Relaxed structures from a DFT study of interstitial O near the interface of amorphous HfO2 on amorphous InGaZnO4

They can include metastable forms and reference structures, such as a clean host or a free molecule. Learned potentials proposed many of the starting structures, and made any amorphous part.

A periodic cell (Ga20Hf40In20O161Zn20, charge +2), relaxed in r2SCAN:
261
Lattice="11 0 0 0 11 0 0 0 26.3517" pbc="T T T"
O 7.847 1.039 0.056
O 6.044 8.406 0.106
In 1.705 9.322 0.239
O 4.385 5.698 0.44
O 5.162 0.088 0.469
Ga 0.884 4.345 0.711
O 3.427 8.275 0.666
In 9.506 2.184 0.864
O 10.392 5.62 0.9
Zn 5.221 2.021 0.974
O 0.196 7.979 1.131
O 7.636 9.786 1.538
Zn 6.978 7.55 1.609
O 7.192 5.481 1.654
In 4.825 9.585 1.834
In 1.893 1.064 1.916
In 9.699 9.555 1.871
O 0.742 10.314 1.868
O 0.76 2.858 1.982
O 1.839 5.374 2.005
Zn 7.251 0.609 2.074
O 3.666 2.189 2.208
Ga 8.998 5.546 2.238
In 3.623 6.62 2.175
O 8.776 7.479 2.346
O 6.587 2.459 2.352
Ga 0.65 6.791 2.49
O 9.226 3.705 2.607
O 9.206 0.94 2.679
Zn 6.116 4.264 2.726
O 5.334 7.763 2.787
Zn 2.967 3.808 2.927
O 3.211 10.485 2.854
O 1.994 7.842 3.152
O 5.866 10.881 3.427
O 4.524 4.941 3.49
Ga 1.628 9.64 3.582
Zn 4.267 0.992 3.718
O 10.458 5.957 3.663
Zn 8.134 2.516 3.785
In 0.106 3.873 3.763
O 10.316 9.321 3.945
O 1.227 0.658 4.095
O 7.629 5.972 4.531
In 9.092 7.625 4.54
In 10.192 0.422 4.58
O 1.992 3.997 4.616
In 5.757 7.107 4.723
Ga 6.831 10.359 4.881
O 7.228 8.612 5.031
O 6.881 3.16 5.141
O 3.664 6.8 5.061
O 10.182 2.688 5.173
O 8.216 0.567 5.321
O 3.771 1.804 5.412
O 2.094 9.486 5.445
In 3.611 4.776 5.63
Ga 7.264 4.778 5.878
In 2.046 0.672 6.065
Zn 5.482 2.137 6.099
Ga 3.006 8.062 6.165
O 5.987 0.102 6.372
O 5.603 5.492 6.373
O 9.888 7.597 6.5
O 10.983 10.794 6.495
Zn 0.384 8.861 6.747
O 4.737 8.505 6.798
Ga 10.627 3.163 6.893
Ga 7.79 1.011 7.108
O 0.089 4.857 7.435
O 8.362 4.926 7.357
O 1.803 7.544 7.441
O 1.027 2.029 7.55
Ga 4.868 10.189 7.516
Ga 9.746 6.164 7.601
O 9.237 2.224 7.748
O 3.169 4.473 7.719
Zn 5.573 6.96 7.689
O 3.156 10.844 7.749
O 6.491 2.233 7.794
Zn 1.701 5.771 8.18
O 8.477 10.8 8.346
In 10.521 0.525 8.404
O 7.24 7.241 8.617
Zn 2.232 2.822 8.778
In 7.816 3.515 8.891
O 0.618 9.648 8.861
In 7.544 9.155 9.137
O 5.778 10.437 9.077
Ga 4.313 4.607 9.325
O 4.59 6.479 9.293
O 10.314 6.769 9.336
Ga 2.406 10.088 9.274
Zn 5.607 1.452 9.505
O 4.029 2.752 9.553
O 6.193 4.524 10.04
Ga 10.904 8.421 10.045
O 3.676 8.965 9.993
O 2.394 5.628 10.132
O 9.237 4.026 10.306
O 10.236 1.02 10.424
O 7.302 2.046 10.438
O 2.122 0.413 10.467
O 9.249 9.218 10.527
O 1.448 3.055 10.647
In 6.388 6.647 10.568
Ga 3.217 7.26 10.599
Ga 9.67 5.734 10.78
In 8.368 0.417 11.071
O 1.374 8.032 11.135
O 6.55 8.825 11.069
Ga 4.983 9.913 11.082
O 5.044 0.745 11.282
In 3.313 1.882 11.491
In 10.547 2.865 11.502
O 8.25 6.571 11.489
Zn 0.693 0.083 11.631
Ga 1.811 4.638 11.641
Zn 6.809 3.454 11.744
O 10.995 5.144 11.907
O 4.606 6.786 11.939
O 3.511 3.988 12.05
In 8.67 8.452 12.469
O 10.863 9.651 12.619
O 4.326 9.441 12.758
Ga 4.486 5.227 12.912
O 10.968 1.35 12.972
Ga 0.948 8.158 13.013
O 8.033 10.735 12.956
O 7.986 2.493 13.148
O 6.097 4.419 13.217
O 2.727 1.033 13.32
O 9.278 3.057 13.43
O 1.966 6.486 13.368
O 10.324 7.258 13.443
O 1.164 3.766 13.519
Zn 5.581 8.253 13.487
O 7.363 7.909 13.921
Zn 10.101 10.796 13.927
O 9.227 4.342 14.105
Hf 0.172 5.5 14.1
Zn 3.339 10.304 14.1
Hf 1.383 1.997 14.435
O 1.855 8.757 14.618
Hf 7.311 0.896 14.677
O 4.212 5.436 14.761
O 5.604 2.209 15.082
Zn 8.296 6.932 15.238
Hf 2.953 7.046 15.216
Hf 5.734 4.22 15.341
O 4.694 8.129 15.291
O 8.853 10.805 15.417
O 0.571 0.209 15.466
O 5.991 10.756 15.704
O 8.293 2.264 15.83
O 1.492 5.63 15.779
O 9.954 5.939 15.825
O 2.782 2.536 15.851
O 10.985 2.69 15.902
O 7.303 5.299 15.92
O 3.257 10.677 16.002
Hf 9.143 4.082 16.339
Hf 4.445 1.228 16.507
Hf 9.935 1.046 16.592
Hf 5.828 8.956 16.749
Hf 1.32 9.68 16.665
O 7.622 8.086 16.754
O 2.399 7.777 17.076
O 10.778 8.181 17.075
O 5.343 4.149 17.308
Hf 1.723 3.277 17.478
Hf 0.593 6.369 17.481
O 10.849 4.306 17.606
O 10.468 10.525 17.839
O 5.158 7.308 17.867
O 5.783 1.372 18.007
O 8.285 4.453 18.08
O 3.409 2.199 18.25
Hf 6.705 5.923 18.16
Hf 9.054 8.715 18.16
O 9.341 1.947 18.303
O 2.226 10.203 18.31
O 2.082 5.097 18.517
O 5.083 9.82 18.478
O 7.947 10.346 18.549
O 0.973 1.939 18.677
Hf 3.544 8.417 18.996
Hf 5.162 3.112 19.137
O 8.1 7.099 19.103
O 10.576 6.023 19.321
Hf 9.865 3.744 19.364
O 1.629 7.694 19.608
Hf 6.285 0.188 19.737
Hf 9.655 0.4 19.651
Hf 2.523 0.765 19.675
O 5.842 5.129 19.714
O 9.961 8.792 19.986
O 6.802 2.389 20.131
O 4.514 1.198 20.345
Hf 1.398 5.712 20.39
O 0.489 0.08 20.592
O 8.664 4.723 20.607
O 4.24 7.483 20.607
O 2.983 9.832 20.571
O 0.467 3.974 20.74
O 9.688 2.157 20.779
O 4.104 3.765 20.781
O 8.095 0.121 20.908
Hf 9.245 6.676 20.907
Hf 0.788 9.044 21.022
O 2.244 1.905 21.376
O 5.956 9.877 21.412
Hf 4.655 5.64 21.608
Hf 7.468 3.47 21.694
O 0.174 6.972 21.725
O 7.852 7.803 21.808
Hf 0.375 2.18 21.896
O 2.54 5.888 22.007
Hf 4.167 9.18 22.248
Hf 4.089 2.276 22.316
O 6.513 5.157 22.282
Hf 7.883 9.744 22.39
O 2.067 8.645 22.582
O 10.044 9.506 22.562
O 4.01 0.168 22.824
O 6.119 2.356 22.848
O 8.982 5.714 22.882
O 5.069 7.356 23.066
O 8.645 2.919 23.241
O 4.144 4.244 23.212
O 0.6 0.776 23.459
O 0.377 3.362 23.515
Hf 7.242 6.707 23.536
Hf 1.525 6.93 23.47
O 8.497 0.093 24.004
O 7.246 8.73 24.107
O 3.224 2.065 24.269
Hf 9.682 4.4 24.324
Hf 10.375 10.39 24.368
O 3.939 9.233 24.496
O 6.099 0.272 24.56
Hf 7.259 1.984 24.581
O 0.091 5.993 24.609
O 2.953 6.319 24.709
Hf 4.102 0.208 24.861
O 5.878 5.821 24.866
O 0.605 8.604 24.883
Hf 1.187 2.041 25.015
Hf 4.017 4.336 25.184
O 8.467 6.317 25.285
Hf 4.578 7.41 25.314
O 8.25 3.57 25.624
O 5.56 3.016 25.681
Hf 7.266 10.011 25.786
O 10.76 0.799 25.915
O 10.749 3.356 25.92
Hf 10.148 7.255 25.869
O 9.288 9.229 25.901
O 2.272 3.668 26.008
O 2.363 0.378 26.12
Zn 6.962 4.916 26.187

A periodic cell (Ga20Hf40In20O161Zn20), relaxed in r2SCAN:
261
Lattice="11 0 0 0 11 0 0 0 26.3517" pbc="T T T"
O 7.869 1.04 0.058
O 6.048 8.389 0.107
In 1.721 9.309 0.233
O 4.375 5.699 0.436
O 5.181 0.077 0.469
Ga 0.868 4.332 0.72
O 3.433 8.258 0.672
In 9.528 2.153 0.888
O 10.38 5.596 0.892
Zn 5.232 2.017 0.992
O 0.205 7.96 1.124
O 7.625 9.772 1.536
Zn 6.976 7.487 1.589
O 7.181 5.416 1.691
In 4.844 9.555 1.822
In 1.882 1.038 1.902
In 9.693 9.553 1.859
O 0.742 10.291 1.852
O 0.754 2.838 1.989
O 1.842 5.359 1.992
Zn 7.259 0.588 2.071
O 3.658 2.149 2.197
Ga 8.995 5.507 2.237
In 3.639 6.592 2.205
O 8.78 7.45 2.313
O 6.618 2.414 2.355
Ga 0.652 6.766 2.475
O 9.227 3.66 2.644
O 9.25 0.862 2.653
O 5.361 7.737 2.788
O 3.203 10.44 2.827
Zn 2.952 3.77 2.901
Zn 6.191 4.201 2.903
O 1.986 7.82 3.14
O 5.846 10.849 3.415
O 4.51 4.877 3.472
O 10.461 5.927 3.646
Ga 1.621 9.613 3.578
Zn 4.23 0.93 3.708
Zn 8.149 2.44 3.835
In 0.104 3.841 3.797
O 10.326 9.291 3.926
O 1.228 0.613 4.098
O 7.671 5.976 4.542
In 9.122 7.6 4.522
In 10.193 0.376 4.593
O 1.998 3.989 4.592
In 5.797 7.161 4.753
Ga 6.829 10.37 4.866
O 6.784 3.262 5.024
O 3.684 6.811 4.966
O 7.285 8.641 5.003
O 8.167 0.669 5.235
O 10.205 2.626 5.203
O 3.748 1.722 5.393
O 2.079 9.435 5.441
In 3.65 4.793 5.565
Ga 7.276 4.795 5.904
Zn 5.443 2.157 6.045
In 2.025 0.623 6.092
Ga 3.006 8.008 6.134
O 5.642 5.579 6.325
O 5.978 0.08 6.365
O 9.92 7.521 6.473
O 10.961 10.732 6.494
O 4.756 8.466 6.744
Zn 0.401 8.791 6.772
Ga 10.638 3.054 6.951
Ga 7.754 0.994 7.085
O 0.086 4.771 7.403
O 8.351 4.879 7.401
O 1.824 7.421 7.396
Ga 4.868 10.135 7.499
O 1.011 1.921 7.613
O 3.286 4.447 7.591
Ga 9.769 6.096 7.58
O 6.476 2.274 7.689
Zn 5.559 6.944 7.729
O 3.14 10.738 7.723
O 9.197 2.159 7.766
Zn 1.749 5.597 8.09
O 8.437 10.601 8.086
In 10.402 0.384 8.427
O 7.207 7.24 8.673
O 0.618 9.548 8.843
In 7.816 3.474 8.979
O 5.701 10.415 9.105
Zn 2.026 2.256 9.184
In 7.568 9.16 9.248
Zn 5.539 1.435 9.335
Ga 4.216 4.507 9.26
O 4.513 6.414 9.257
O 10.283 6.695 9.308
Ga 2.386 10.013 9.278
O 3.953 2.644 9.611
O 6.081 4.427 10.011
O 3.635 8.873 9.991
O 2.376 5.393 10.08
Ga 10.909 8.347 10.075
O 2.227 0.47 10.339
O 7.194 1.924 10.271
O 10.172 0.907 10.392
O 9.199 3.946 10.478
Ga 3.141 7.11 10.53
In 6.341 6.521 10.552
O 9.271 9.028 10.587
Ga 9.665 5.691 10.745
O 1.352 2.776 10.947
O 1.396 7.902 11.082
O 6.509 8.682 11.059
Ga 4.951 9.699 11.088
O 5.146 0.599 11.222
In 8.399 0.649 11.342
Zn 0.697 0.583 11.599
In 3.361 1.915 11.639
Ga 1.676 4.445 11.628
O 8.201 6.389 11.595
Zn 6.529 3.075 11.842
O 0.011 5.266 11.92
O 4.533 6.757 11.867
O 3.439 3.99 12.166
In 9.869 3.244 12.426
O 5.354 1.418 12.477
In 8.569 8.42 12.532
O 0.224 9.916 12.546
O 4.286 9.456 12.792
O 8.021 2.169 12.868
Ga 4.451 5.264 12.908
Ga 1.028 8.311 12.972
O 7.993 10.474 12.954
O 10.745 1.531 13.166
O 6.152 4.508 13.153
O 2.526 0.968 13.283
O 10.365 7.478 13.386
O 1.997 6.685 13.456
Zn 5.529 8.269 13.543
O 1.107 3.885 13.601
Zn 7.746 5.741 13.672
O 7.209 7.577 13.816
Zn 10.212 10.705 13.927
O 9.371 4.597 13.979
Hf 0.202 5.715 14.141
Zn 3.265 10.332 14.143
Hf 7.321 0.976 14.542
Hf 1.356 2.091 14.476
O 4.25 5.546 14.737
O 1.839 8.864 14.723
O 5.601 2.278 15.088
Hf 2.966 7.144 15.277
O 4.687 8.237 15.339
O 8.869 10.878 15.32
Hf 5.653 4.251 15.409
O 0.584 0.293 15.499
O 8.334 2.348 15.693
O 7.329 5.205 15.675
O 6.029 10.833 15.711
O 2.812 2.597 15.845
O 1.627 5.658 15.83
O 10.995 2.763 15.92
O 10.171 5.995 15.921
O 3.283 10.752 16.046
Hf 9.158 4.24 16.184
Hf 9.893 1.128 16.535
Hf 4.488 1.261 16.523
Hf 1.276 9.743 16.706
Hf 5.83 9.049 16.793
O 7.496 8.034 16.921
O 2.376 7.861 17.138
O 10.781 8.252 17.122
O 5.358 4.291 17.345
Hf 0.57 6.403 17.443
Hf 1.734 3.34 17.49
O 10.867 4.324 17.647
O 10.431 10.597 17.797
O 5.072 7.41 17.914
O 5.824 1.468 18.036
O 8.287 4.601 17.959
Hf 6.728 6.1 18.141
Hf 9.018 8.742 18.132
O 9.296 1.971 18.283
O 3.445 2.276 18.263
O 2.21 10.268 18.35
O 5.063 9.93 18.521
O 7.916 10.386 18.537
O 2.092 5.133 18.554
O 1 1.988 18.694
Hf 3.517 8.496 19.009
Hf 5.195 3.212 19.149
O 8.103 7.172 19.196
Hf 9.805 3.765 19.294
O 10.569 6.121 19.316
Hf 9.654 0.412 19.628
Hf 6.289 0.251 19.742
Hf 2.535 0.837 19.685
O 5.824 5.29 19.7
O 1.644 7.764 19.689
O 9.961 8.944 19.964
O 6.819 2.493 20.163
O 4.535 1.266 20.375
Hf 1.367 5.755 20.372
O 8.617 4.766 20.54
O 0.49 0.163 20.612
O 2.972 9.918 20.613
O 0.399 4.03 20.729
O 4.245 7.591 20.654
O 9.669 2.192 20.75
O 4.143 3.823 20.787
O 8.093 0.154 20.907
Hf 9.242 6.674 20.91
Hf 0.774 9.115 21.038
O 2.249 1.988 21.391
O 5.967 9.916 21.441
Hf 4.663 5.713 21.581
Hf 7.517 3.528 21.733
O 0.144 7.015 21.749
Hf 0.357 2.23 21.866
O 7.889 7.816 21.854
O 2.536 5.922 21.983
Hf 4.165 9.213 22.249
Hf 4.107 2.324 22.317
O 6.501 5.193 22.282
Hf 7.884 9.767 22.385
O 2.064 8.677 22.602
O 10.059 9.539 22.567
O 4.011 0.212 22.839
O 6.144 2.406 22.876
O 8.946 5.636 22.865
O 5.076 7.375 23.088
O 4.139 4.278 23.208
O 8.699 2.886 23.252
O 0.592 0.804 23.449
Hf 1.519 6.95 23.448
O 0.389 3.386 23.52
Hf 7.239 6.713 23.56
O 8.501 0.108 24.006
O 7.246 8.752 24.113
O 3.248 2.11 24.296
Hf 9.678 4.41 24.344
Hf 10.384 10.406 24.368
O 3.948 9.253 24.511
O 6.107 0.293 24.566
Hf 7.299 1.979 24.573
O 0.084 6.009 24.601
O 2.941 6.327 24.702
Hf 4.111 0.229 24.865
O 5.883 5.826 24.883
O 0.6 8.618 24.885
Hf 1.187 2.054 24.997
Hf 3.991 4.335 25.174
O 8.476 6.34 25.268
Hf 4.57 7.405 25.314
O 8.227 3.591 25.611
O 5.559 3.053 25.725
Hf 7.259 10.012 25.788
O 10.781 0.798 25.919
O 10.733 3.337 25.927
Hf 10.146 7.263 25.868
O 9.289 9.242 25.907
O 2.25 3.678 26.009
O 2.37 0.375 26.112
Zn 6.843 4.817 26.242

A periodic cell (Ga20Hf40In20O161Zn20), relaxed in r2SCAN:
261
Lattice="11 0 0 0 11 0 0 0 26.3517" pbc="T T T"
O 7.891 1.022 0.058
O 6.07 8.37 0.102
In 1.74 9.288 0.239
O 4.407 5.679 0.431
O 5.199 0.063 0.469
Ga 0.888 4.32 0.715
O 3.457 8.24 0.668
In 9.546 2.141 0.884
O 10.389 5.572 0.879
Zn 5.245 2.005 0.99
O 0.223 7.939 1.127
O 7.634 9.759 1.534
Zn 6.991 7.468 1.587
O 7.196 5.399 1.691
In 4.864 9.543 1.822
O 0.759 10.277 1.85
In 1.895 1.028 1.894
In 9.707 9.544 1.854
O 0.772 2.833 1.99
O 1.859 5.353 1.989
Zn 7.272 0.576 2.067
O 3.669 2.143 2.193
Ga 9.013 5.494 2.228
In 3.66 6.577 2.193
O 8.795 7.437 2.304
O 6.626 2.403 2.358
Ga 0.675 6.759 2.485
O 9.265 0.845 2.641
O 9.241 3.646 2.645
O 5.377 7.726 2.784
O 3.219 10.432 2.819
Zn 2.97 3.759 2.916
Zn 6.199 4.196 2.914
O 2.008 7.815 3.144
O 5.858 10.841 3.418
O 4.518 4.882 3.48
O 10.473 5.918 3.641
Ga 1.64 9.61 3.577
Zn 4.242 0.922 3.702
Zn 8.149 2.437 3.831
In 0.119 3.835 3.794
O 10.331 9.287 3.922
O 1.239 0.61 4.088
O 7.674 5.987 4.542
In 9.127 7.602 4.514
In 10.197 0.377 4.577
O 2.011 4 4.601
In 5.809 7.172 4.756
Ga 6.833 10.38 4.88
O 6.785 3.284 5.01
O 3.705 6.833 4.982
O 7.293 8.651 5.009
O 8.165 0.691 5.226
O 10.232 2.618 5.201
O 3.752 1.724 5.379
O 2.094 9.448 5.443
In 3.652 4.817 5.58
Ga 7.276 4.809 5.904
Zn 5.435 2.183 6.033
In 2.029 0.635 6.086
Ga 3.022 8.027 6.149
O 5.647 5.593 6.338
O 5.978 0.099 6.375
O 9.931 7.527 6.462
O 10.963 10.732 6.471
O 4.756 8.498 6.779
Zn 0.414 8.793 6.757
Ga 10.659 3.053 6.948
Ga 7.74 1.031 7.077
O 0.098 4.773 7.397
O 8.354 4.91 7.396
O 1.823 7.422 7.384
Ga 4.861 10.173 7.521
O 1.026 1.921 7.62
O 3.293 4.469 7.611
Ga 9.791 6.105 7.571
O 9.196 2.181 7.749
O 6.465 2.321 7.673
Zn 5.546 6.957 7.744
O 3.133 10.779 7.738
Zn 1.749 5.613 8.105
O 8.41 10.622 8.064
In 10.392 0.373 8.386
O 7.189 7.271 8.683
O 0.636 9.556 8.823
In 7.832 3.51 8.956
O 5.669 10.487 9.142
Zn 2.019 2.252 9.216
In 7.555 9.193 9.249
Zn 5.517 1.5 9.349
Ga 4.196 4.539 9.296
O 4.515 6.435 9.291
O 10.31 6.693 9.298
Ga 2.383 10.043 9.294
O 3.944 2.683 9.671
O 3.636 8.892 9.981
O 6.082 4.453 10.061
O 2.371 5.439 10.099
Ga 10.92 8.356 10.052
O 7.194 1.969 10.228
O 10.207 0.905 10.329
O 2.254 0.481 10.392
O 9.163 3.986 10.501
O 9.279 9.03 10.532
In 6.322 6.569 10.571
Ga 3.135 7.151 10.581
Ga 9.644 5.73 10.747
O 1.365 2.815 10.959
O 1.387 7.962 11.108
O 6.478 8.728 11.051
Ga 4.936 9.776 11.064
O 5.2 0.672 11.291
In 8.437 0.744 11.297
Zn 0.679 0.571 11.604
Ga 1.649 4.49 11.627
O 8.185 6.451 11.581
In 3.331 1.963 11.724
Zn 6.558 3.227 11.757
O 10.994 5.314 11.926
O 4.524 6.782 11.922
O 3.384 4.042 12.242
In 9.813 3.342 12.497
In 8.568 8.461 12.482
O 5.339 1.456 12.574
O 0.135 9.956 12.598
O 7.965 2.237 12.81
O 4.223 9.54 12.757
O 8.042 10.511 12.868
O 10.646 1.544 13.05
Ga 4.434 5.286 12.994
Ga 0.978 8.367 13.002
O 6.159 4.556 13.197
O 2.405 1.058 13.349
O 1.977 6.704 13.45
O 10.328 7.513 13.404
Zn 5.462 8.321 13.482
O 0.938 3.888 13.662
Zn 7.665 5.886 13.75
O 7.173 7.708 13.793
Zn 9.919 10.837 13.819
O 9.252 4.751 13.965
Zn 3.176 10.383 14.116
Hf 0.166 5.77 14.161
Hf 6.947 1.22 14.423
Hf 1.121 2.081 14.535
O 1.815 8.879 14.72
O 4.29 5.539 14.817
O 5.126 2.269 15.016
O 8.542 0.245 15.256
Hf 2.978 7.143 15.257
O 4.666 8.291 15.296
Hf 5.78 4.175 15.441
O 0.401 0.273 15.512
O 7.542 2.865 15.475
O 10.351 2.664 15.629
O 5.87 10.908 15.7
O 1.604 5.721 15.801
O 7.237 5.491 15.873
O 2.441 2.563 16
O 10.142 5.987 15.961
O 3.136 10.773 16.034
Hf 9.048 4.276 16.126
Hf 9.748 1.006 16.577
Hf 4.381 1.226 16.574
Hf 5.823 9.078 16.742
Hf 1.281 9.754 16.703
O 7.539 8.178 16.875
O 2.391 7.876 17.131
O 10.787 8.24 17.126
O 5.305 4.209 17.336
Hf 0.588 6.394 17.431
O 10.964 4.196 17.541
Hf 1.844 3.362 17.736
O 10.464 10.571 17.838
O 5.107 7.42 17.864
O 5.831 1.447 18.031
O 8.324 4.553 17.973
Hf 6.735 6.086 18.042
Hf 9.04 8.733 18.142
O 9.256 1.965 18.268
O 3.47 2.212 18.347
O 2.222 10.265 18.363
O 5.066 9.933 18.494
O 7.99 10.435 18.544
O 2.16 5.222 18.587
O 0.991 1.983 18.843
Hf 3.527 8.482 18.989
O 8.112 7.139 19.125
Hf 5.261 3.193 19.159
Hf 9.856 3.765 19.239
O 10.584 6.034 19.267
O 5.852 5.248 19.64
Hf 6.309 0.245 19.74
Hf 9.666 0.438 19.656
O 1.637 7.773 19.689
Hf 2.555 0.78 19.752
O 9.952 8.835 20
O 6.867 2.458 20.172
O 4.577 1.229 20.412
Hf 1.383 5.783 20.399
O 8.666 4.748 20.515
O 0.489 0.118 20.645
O 4.259 7.555 20.622
O 3.007 9.885 20.62
O 9.682 2.219 20.743
O 0.463 4.024 20.71
O 4.165 3.795 20.777
O 8.123 0.141 20.931
Hf 9.246 6.666 20.861
Hf 0.76 9.085 21.063
O 2.282 1.952 21.439
O 5.995 9.879 21.429
Hf 4.695 5.683 21.547
Hf 7.594 3.509 21.725
O 0.148 6.978 21.744
O 7.901 7.782 21.838
Hf 0.385 2.248 21.862
O 2.566 5.909 21.995
O 6.529 5.166 22.245
Hf 4.195 9.183 22.245
Hf 4.153 2.305 22.324
Hf 7.904 9.732 22.387
O 2.078 8.651 22.603
O 10.076 9.5 22.581
O 4.041 0.182 22.843
O 6.193 2.398 22.874
O 8.956 5.586 22.851
O 5.099 7.345 23.069
O 4.171 4.258 23.2
O 8.75 2.85 23.261
O 0.594 0.801 23.447
O 0.428 3.388 23.515
Hf 7.258 6.677 23.542
Hf 1.546 6.927 23.46
O 8.52 0.078 24.01
O 7.264 8.721 24.108
O 3.284 2.091 24.302
Hf 9.698 4.399 24.348
Hf 10.406 10.393 24.374
O 3.976 9.224 24.504
O 6.13 0.276 24.565
Hf 7.33 1.959 24.569
O 0.104 5.995 24.601
O 2.964 6.308 24.708
Hf 4.133 0.203 24.865
O 5.906 5.799 24.87
O 0.621 8.602 24.891
Hf 1.211 2.037 24.992
Hf 4.015 4.312 25.165
O 8.502 6.319 25.251
Hf 4.601 7.383 25.307
O 8.246 3.576 25.61
O 5.583 3.039 25.727
Hf 7.279 9.992 25.784
O 10.806 0.78 25.924
O 10.758 3.315 25.921
Hf 10.163 7.247 25.869
O 9.308 9.226 25.911
O 2.27 3.665 26.004
O 2.39 0.354 26.107
Zn 6.851 4.79 26.246
